Computed values

r²SCAN predicts that the orthorhombic MgMnB24C4 (001) surface (Imm2) (remark: may be polar) has a surface energy σ of 2.53 J m⁻².